Computed values

thallium ejected from its lattice site in GaAs under an applied strain of −0.25% was studied in PBEsol Born-Oppenheimer dynamics with relativistic knock-on kinematics, where its least electron energy that displaces equals 505 keV.

Cd knocked out of GaP at −2% strain was studied in PBEsol Born-Oppenheimer dynamics with relativistic knock-on kinematics, where its least electron energy that displaces equals 294 keV.

thallium ejected from its lattice site in InP under an applied strain of −1% was studied in PBEsol Born-Oppenheimer dynamics with relativistic knock-on kinematics, where its least electron energy that displaces equals 506 keV.

tin ejected from its lattice site in GaN under an applied strain of +1.5% was studied in VASP (LDA), where its least electron energy that displaces equals 869 keV, its energy of the Frenkel pair equals 12.8 eV, its barrier against return equals 0.129 eV and its pair's relaxation volume equals 19.2 Å³.

Zn knocked out of GaN at +0.8% strain was studied in PBEsol Born-Oppenheimer dynamics with relativistic knock-on kinematics, where its least electron energy that displaces equals 298 keV.

magnesium ejected from its lattice site in AlP under an applied strain of −1.1% was studied in VASP (LDA), where its least electron energy that displaces equals 81.9 keV, its energy of the Frenkel pair equals 3.69 eV, its barrier against return equals 0.815 eV and its pair's relaxation volume equals -11.0 Å³.

Within PBEsol Born-Oppenheimer dynamics with relativistic knock-on kinematics, mercury ejected from its lattice site in GaSb under an applied strain of −1% is found to have a least electron energy that displaces of 316 keV.